Simulation summary

crystal & space group & system & functional & remark & mean electron mass [electron masses] \\
\hline
ordered Si$_{0.5}$Ge$_{0.5}$ & Cm, monoclinic & (001) plane strained biaxially by +2% & PBE & doubtful: the gap is so narrow that the bands may be inverted & 0.14 \\
ordered PbHf$_{0.5}$Ti$_{0.5}$O$_3$ & Pmm2, orthorhombic & - & PBEsol & doubtful & 1.02 \\